{"compound": "Co2HfSi2", "space_group": "I4/mmm", "method": "r²SCAN", "lattice parameter a [Å]": 3.698, "c-axis length [Å]": 9.541, "crystallographic density D_x [g/cm^3]": 8.975, "mean nearest-neighbour (NN) spacing [Å]": 2.346, "mean Si–neighbor distance (5 nearest neighbors) [Å]": 2.238}
{"compound": "RbCuC2", "space_group": "P42/mmc", "method": "HSE", "median optical excitation energy [eV]": 7.407}